Calculated properties

Formula & Space group & System & Method & Result \\
\hline
BaPb & Cmcm & -1.6% biaxial strain in the (001) plane & PBEsol & cell volume per atom 39 Å3/atom \\
LuYO2F2 & R3m & - & r2SCAN & calculated bandgap energy 5.6 eV \\